Computed values

Within r2SCAN+rVV10, hydroxylated cubic bixbyite In2O3(111) (initial bridging OH density 3.4 nm⁻²) at an adsorbed HF coverage of 4.5 nm⁻² (in-plane supercell area: 1.78 nm2) (remark: a rebuilt layer, which a real surface needn't reach) is found to have a modification-induced vacuum level shift, measured against the potential deep inside the slab of 1.23 eV.
Within r2SCAN+rVV10, the initially bare amorphous Al2O3 surface after substitution of 2 Cl for each of 2.7 O atoms per nm² (in-plane supercell area: 1.11 nm2) (remark: a rebuilt layer, which a real surface needn't reach; one patch of a glass that a learned potential made) is found to have a modification-induced vacuum level shift, measured against the potential deep inside the slab of 0.73 eV.
a rearranged form of bare β-Ga2O3(010), after replacing 5.1 O per nm² by S (in-plane supercell area: 1.37 nm2) was studied in HSE06//r2SCAN+rVV10, where its modification-induced vacuum level shift, measured against the potential deep inside the slab equals 0.16 eV.
Within HSE06//r2SCAN+rVV10, initially bare amorphous HfO2, after adsorbing 10.0 HCl per nm² (1.20 nm² cell) (remark: a rebuilt layer, which a real surface needn't reach; one patch of a glass that a learned potential made) is found to have a modification-induced vacuum level shift, measured against the potential deep inside the slab of 0.93 eV.
Within HSE06//r2SCAN+rVV10, H-covered Si(111) at 10.4 H atoms/nm², starting from the clean (2×2) reconstruction with adatoms and rest atoms (in-plane supercell area: 1.53 nm2) (remark: a rebuilt layer, which a real surface needn't reach; r2SCAN+rVV10 missed its lab check on level shifts) is found to have a modification-induced vacuum level shift, measured against the potential deep inside the slab of -0.18 eV.
OH-covered m-ZrO2(-111) with 4.5 nm⁻² bridge-bonded OH, after one-for-one Br-for-OH exchange of 0.8 OH nm⁻² (in-plane supercell area: 1.33 nm2) was studied in RPBE//r2SCAN+rVV10, where its modification-induced vacuum level shift, measured against the potential deep inside the slab equals 0.39 eV.
α-quartz SiO2(0001) with a geminal silanol density of 9.7 nm⁻², after 0.7 nm⁻² of surface OH was swapped for Cl (in-plane supercell area: 1.44 nm2) was studied in HSE06//r2SCAN+rVV10, where its modification-induced vacuum level shift, measured against the potential deep inside the slab equals -0.01 eV.
Within rev-vdW-DF2//r2SCAN+rVV10, a rearranged form of bare β-Si3N4(0001), after replacing 2 N by 3 O at 2.0 places per nm² (1.50 nm² cell) (remark: a rebuilt layer, which a real surface needn't reach) is found to have a modification-induced vacuum level shift, measured against the potential deep inside the slab of 0.29 eV.
Within HSE06//r2SCAN+rVV10, initially clean InP(110) with 0.7 adsorbed HBr molecules per nm² (in-plane supercell area: 1.47 nm2) (remark: r2SCAN+rVV10 missed its lab check on level shifts) is found to have a modification-induced vacuum level shift, measured against the potential deep inside the slab of 0.30 eV.
Within rev-vdW-DF2//r2SCAN+rVV10, the initially bare (10-10) surface of wurtzite ZnO, with 6.0 nm⁻² O each replaced by 2 Br (in-plane supercell area: 1.34 nm2) is found to have a modification-induced vacuum level shift, measured against the potential deep inside the slab of 1.09 eV.
Within r2SCAN+rVV10, a rearranged form of hydroxylated hexagonal La2O3(0001), with OH, after replacing 7.5 OH per nm² by Cl (1.20 nm² cell) (remark: a rebuilt layer, which a real surface needn't reach) is found to have a modification-induced vacuum level shift, measured against the potential deep inside the slab of 3.13 eV.
initially bare Ge(100), with buckled dimers (p(2×2)), after adsorbing 9.4 N per nm² (1.28 nm² cell) was studied in r2SCAN+rVV10 (remark: a rebuilt layer, which a real surface needn't reach; this method missed its lab check on level shifts), where its modification-induced vacuum level shift, measured against the potential deep inside the slab equals -0.26 eV.
Within RPBE//r2SCAN+rVV10, the initially bare amorphous InGaZnO4 surface after substitution of 2 Br for each of 1.7 O atoms per nm² (in-plane supercell area: 1.16 nm2) (remark: one patch of a glass that a learned potential made) is found to have a modification-induced vacuum level shift, measured against the potential deep inside the slab of 0.28 eV.
Si0.5Ge0.5(100)-(2×1) with one H per dimer atom, after taking up 1.6 HF per nm² (in-plane supercell area: 1.23 nm2) was studied in HSE06//r2SCAN+rVV10 (remark: a rebuilt layer, which a real surface needn't reach; one random arrangement of the alloy; r2SCAN+rVV10 missed its lab check on level shifts), where its modification-induced vacuum level shift, measured against the potential deep inside the slab equals 0.22 eV.
Within r2SCAN+rVV10, single-layer MoS2 after substitution of 2.9 S/nm² by O (in-plane supercell area: 1.40 nm2) is found to have a modification-induced vacuum level shift, measured against the potential deep inside the slab of 0.29 eV.
the fluorinated (111) face of MgO with 13.1 bridging fluorine atoms per square nanometer, after exchange of 4.4 oxygen atoms per square nanometer for 2 F each (in-plane supercell area: 0.92 nm2) was studied in HSE06//r2SCAN+rVV10 (remark: a rebuilt layer, which a real surface needn't reach), where its modification-induced vacuum level shift, measured against the potential deep inside the slab equals 0.22 eV.